LuCuSi [P63mc], +1% biaxial strain in the (0001) plane; PBEsol; DOS near E_F (about ±0.2 eV) 0.181 states/eV per atom; total energy per atom referenced to zero strain 2.265 meV atom⁻¹; direction-averaged in-plane stress σ_ip (positive for tension) 2.158 GPa
MoNbSi [Ima2]; r2SCAN; V/N 15.3 Å³ per atom
Au₂RhSc [P4/mmm], +3% [110] uniaxial strain; HSE06; computed E_gap 0.00 eV
L12 Pd₃Fe [Pm3̄m], pressurized to 5 GPa; r2SCAN; V/N 14.0 Å³ per atom
Ga₂Ir₂La [I4/mmm]; MACE-MPA-0 (machine-learned potential); lowest zone-center optical phonon frequency (negative if imaginary) 67.92 1/cm
In₃AgP₂Te₂ [P4̄m2]; PBEsol; E_form -0.19 eV/atom
HfSi₂C₃ [Pmm2]; LAK; hole effective mass m_h* harmonically averaged over directions 1.076 m₀
ordered Ta₃.₅Nb₀.₅Pt [Amm2]; MACE-MPA-0 (machine-learned potential); bulk elastic modulus 204 GPa
MgNaBN₂ [I4̄m2]; PBEsol; ε_s 6.0
AgKSiF₆ [P312], keeping the RbAgSiF₆ lattice; HISS; computed lowest direct bandgap 6.311 eV
AlGa₂ZnCa [I4̄m2], -1.5% (001) biaxial strain; HSE06; V/N 19.1 Å³ per atom
Mo₂HfC₂N [P3m1]; HSE06; DOS near E_F (about ±0.2 eV) 0.225 states/eV per atom